According to HSE06, substitutional F on the S site in a freestanding puckered SnS monolayer (remark: the defect holds the carrier little better than the perfect sheet does; such values missed their lab check) has a transition level above valence band (-1/-2) of 2.57 eV, a transition level below conduction band (-1/-2) of -0.34 eV and a transition level relative to the vacuum level (-1/-2) of -2.64 eV.

At the rev-vdW-DF2 level, the band of the O-H stretch of weakly hydrogen-bonded OH bonded to Si (mixed with the O-H stretch of hydrogen-bonded OH bonded to Si; one mode per cell) at the reacting site before the step O-H* + O-Si(nPr)Cl2* → (O)2Si(nPr)Cl* + HCl (earlier: Si(nPr)Cl3 binds at O-H and loses Cl as HCl) on amorphous SiO2 surface model (OH coverage = 4.1 nm⁻²) (1.5 nm² cell) (remark: one small patch, and a learned potential made the glass) shows a mean length of the stretching bonds of 0.976 Å.